argutite (germanium dioxide), Cr on the Ge site, net spin 1 μB at charge +1 and 2 μB at charge 0 by r2SCAN (remark: one charge would lose its carrier to a band; such energies were too low in their lab check) -> vertical emission energy for radiative capture of an electron by the defect in charge state +1 1.82 eV, vertical excitation energy from the VBM to the defect level, initial charge state +1 0.68 eV
Ag impurity at the Sigma 3 (111) symmetric tilt boundary about [1-10] in bcc W, one solute atom per 0.70 nm² by RPBE (remark: the same calculation in r2SCAN missed its lab check) -> ΔE_seg for the most stable segregation site, bulk W substitutional reference (negative = attractive) -1.30 eV